Calculated properties

[DFT-PBEsol] β-Si3N4(0001) with 6.0 NH2/nm² and 6.0 NH/nm², band of the antisymmetric Hf-N stretch of NH2 bonded to Hf (mixed with the rock of NH2 bonded to Hf; the lower in wavenumber of 2 such; one mode per cell) at the reacting site after the step N-H* + N-Hf(NH2)3* → (N)2Hf(NH2)2* + NH3 (earlier: HfCl4 binds at N-H and loses Cl as HCl, then NH3 replaces the grafted group's Cl with NH2, releasing HCl (three times)), 1.5 nm² per periodic cell (remark: such values missed their lab check in r2SCAN+rVV10; the product may have lower forms): vibrational frequency in the harmonic approximation = 483 1/cm
[HSE06-D3(BJ)//r²SCAN+rVV10] (101) face of α-cristobalite (SiO2) bearing 4.9 single silanols (≡Si–OH) per square nanometre, reaction O-AsCl2* + H2O → O-AsCl(OH)* + HCl (co-reactant's ligand exchange; following O-H* + AsCl3 → O-AsCl2* + HCl; the grafted As is bonded to one O of the surface), A_cell = 1.63 nm²: calculated energy gap of the unreacted thin slab including surface states = 6.10 eV, position of the slab's highest filled level on the vacuum scale prior to the reaction step = -8.32 eV, vacuum-referenced LUMO level of the slab prior to the reaction = -2.22 eV, calculated E_gap (thin slab, incl. surface states, TS) = 5.16 eV, calculated thin-slab band gap including surface states after the reaction and removal of any gaseous product = 6.66 eV, highest occupied level of the slab relative to the vacuum level after the reaction and removal of any gaseous product = -8.52 eV
[HSE06 on r²SCAN geometries] amorphous In-Zn oxide (In:Zn = 2:1), In atom (bonded to 4 O; to 5 O without the defect; 2.06 Å from the defect) at an O vacancy (charge +2; the missing O was bonded to 2 In and 1 Zn; nearest metals In at 2.1 Å, Zn at 2.4 Å, In at 3.0 Å, Zn at 3.0 Å and In at 3.2 Å) (remark: such values missed their lab check, which had only other elements; a learned potential made the glass; includes a lasting rearrangement of the glass): C_Q(¹¹⁵In) = -325 MHz
[DFT-PBEsol] Co diffusion along the Σ13 (431)[-111] symmetric tilt grain boundary in fcc Cu (remark: the same calculation in r2SCAN missed its lab check; may depend on the cell's width): Em(Co_i) along [-111], interstitial or interstitialcy = 1.56 eV, Em(Co_i) along [2-57], interstitial or interstitialcy = 1.56 eV